Calculated properties

tetragonal ZrO₂, P(O), atoms exchanged with reservoirs of the pure elements | rev-vdW-DF2 with HSE06 band edges (remark: an unsure finite-size correction; not checked against measurements) | ΔHf (EF = E_VBM + Eg/2) 3.82 eV | defect charge state q (EF at midgap) 7 e
CuAu-ordered GaAlAs2 in P-4m2, interstitial P, an ordered alloy, with the pure elements as reservoirs | r2SCAN with HSE06 band edges (remark: a lower state may be missing; not checked against measurements) | ΔHf (EF = E_VBM + Eg/2) 3.04 eV | defect charge state q (EF at midgap) -1 e
HfO₂ in Pca2₁, Niᵢ, atoms exchanged with reservoirs of the pure elements | DFT-HSE06 (remark: a lower state may be missing; a hybrid suits this metal reservoir poorly; not checked against measurements) | ΔHf (EF = E_VBM + Eg/2) 2.65 eV | defect charge state q (EF at midgap) 1 e | formation energy (charge +4, Fermi level at VBM) -4.10 eV | formation energy (charge +3, Fermi level at VBM) -3.82 eV | formation energy (charge +2, Fermi level at VBM) -3.11 eV | formation energy (charge +1, Fermi level at VBM) -0.39 eV
GaN, Siᵢ, atoms exchanged with reservoirs of the pure elements | rev-vdW-DF2 with HSE06 band edges (remark: a lower state may be missing; not checked against measurements) | ΔHf (EF = E_VBM + Eg/2) 5.30 eV | defect charge state q (EF at midgap) 2 e
rhombohedral Sb₂Te₃ in R-3m, Ruᵢ, atoms exchanged with reservoirs of the pure elements | DFT-HSE06 (remark: an unsure finite-size correction; a lower state may be missing; a hybrid suits this metal reservoir poorly; not checked against measurements) | ΔHf (EF = E_VBM + Eg/2) 1.14 eV | defect charge state q (EF at midgap) -2 e | formation energy (charge +1, Fermi level at VBM) 0.97 eV | formation energy (charge -2, Fermi level at VBM) 1.57 eV
zinc-blende AlP, Mgᵢ, atoms exchanged with reservoirs of the pure elements | rev-vdW-DF2 with HSE06 band edges (remark: a lower state may be missing; not checked against measurements) | ΔHf (EF = E_VBM + Eg/2) 1.14 eV | defect charge state q (EF at midgap) 2 e
3C-SiC in F-43m, Mn on C's site, with the pure elements as reservoirs | rev-vdW-DF2 with HSE06 band edges (remark: not checked against measurements) | ΔHf (EF = E_VBM + Eg/2) 4.64 eV | defect charge state q (EF at midgap) 2 e
wurtzite CdS, Clᵢ, atoms exchanged with reservoirs of the pure elements | DFT-HSE06 (remark: a lower state may be missing; not checked against measurements) | ΔHf (EF = E_VBM + Eg/2) 1.33 eV | defect charge state q (EF at midgap) 1 e | formation energy (charge +1, Fermi level at VBM) 0.22 eV | formation energy (charge -1, Fermi level at VBM) 2.47 eV
anatase TiO₂ in I4₁/amd, Asᵢ, atoms exchanged with reservoirs of the pure elements | r2SCAN with HSE06 band edges (remark: a lower state may be missing; an unsure finite-size correction; not checked against measurements) | ΔHf (EF = E_VBM + Eg/2) -2.42 eV | defect charge state q (EF at midgap) 5 e
rutile GeO₂ in P4₂/mnm, F(O), atoms exchanged with reservoirs of the pure elements | r2SCAN with HSE06 band edges (remark: not checked against measurements) | ΔHf (EF = E_VBM + Eg/2) -0.92 eV | defect charge state q (EF at midgap) 1 e
2H-MoS₂, Ti(Mo), atoms exchanged with reservoirs of the pure elements | r2SCAN+rVV10 with HSE06 band edges (remark: not checked against measurements) | ΔHf (EF = E_VBM + Eg/2) -0.90 eV | defect charge state q (EF at midgap) -1 e
ZnInGaO₄ in R3m, Ag(Zn), atoms exchanged with reservoirs of the pure elements | rev-vdW-DF2 with HSE06 band edges (remark: not checked against measurements) | ΔHf (EF = E_VBM + Eg/2) 3.92 eV | defect charge state q (EF at midgap) 1 e